According to r2SCAN+SOC, Y₃GaSi₃ [Imm2] (remark: doubtful: it includes the strain energy of another functional's geometry) has a formation energy of -0.83 eV/atom.